## zinc(II) chloride, sheet, ε_biax = +1% in plane
r2SCAN+D3(BJ) results
E_vac − E_CBM: 2.86 eV

## GeS, sheet, +1.2% biaxial strain in its plane
PBE0@PBE results
E_vac − E_CBM: 2.74 eV